Simulation summary

LAK gives substitutional Li in hcp Al (4.17% Li substitution) a density of states N(E) averaged over approximately E_F ± 0.4 eV of 0.384 states/eV per atom.